Computed values

Y2Au5P2 (space group P4/mmm, no. 123) / LDA (remark: doubtful: it includes the strain energy of another functional's geometry) / energy of formation -0.53 eV/atom